DFT results

Formula; Symmetry; System; Method; Remark; Result
W5Mo7; #12; -; PBEsol; doubtful; density of states within about 0.4 eV of the Fermi level 0.551 states/eV per atom
GeSiC3; #44; -; GFN1-xTB (tight binding); -; density of states within about 0.4 eV of the Fermi level 0.190 states/eV per atom
Au4InSn2; Pbam; -; HSE06; -; density of states within about 0.4 eV of the Fermi level 0.300 states/eV per atom
Nb9Mo7; #221; chromium-for-molybdenum substitution (CrMo) (site 2 of 3), 1-in-14 replacement; HSE06; -; density of states within about 0.4 eV of the Fermi level 0.643 states/eV per atom
LaRu2AlInB; P4mm; -; PBEsol; -; "density of states within about 0.4 eV of the Fermi level 0.409 states/eV per atom; energy of mixing from LaRu2Al2B and LaRu2In2B in the P4/mmm structure -19.88 meV/atom"
Ca3InO; #221; -; TASK; -; density of states within about 0.4 eV of the Fermi level 0.469 states/eV per atom
MnNi6Ga; P4/mmm; -; PBEsol; -; "density of states within about 0.4 eV of the Fermi level 1.076 states/eV per atom; spin polarisation near the Fermi level 5.13 %; largest spin moment on one atom 2.994 μB"
PtNi2Cu3; #8; neutral nickel on the platinum site (NiPt), supercell of 36 atoms; r2SCAN; doubtful: the cells may be in different spin or electronic states, so their differences needn't come from the stated change; "density of states within about 0.4 eV of the Fermi level 0.815 states/eV per atom; net spin moment of the cell 7.089 μB"
rock-salt GaP; Fm-3m; -; WC+SOC; -; density of states within about 0.4 eV of the Fermi level 0.454 states/eV per atom
RhCo2Al4; #166; -; PBEsol; -; density of states within about 0.4 eV of the Fermi level 0.579 states/eV per atom
Ru6IrAg; #123; neutral oxygen in an interstitial position (O_i), supercell of 32 atoms; r2SCAN; -; density of states within about 0.4 eV of the Fermi level 1.056 states/eV per atom
fluorite-type PtSn2; Fm-3m; Ni substituting for Pt, 1 in 8; r2SCAN+rVV10; -; density of states within about 0.4 eV of the Fermi level 0.333 states/eV per atom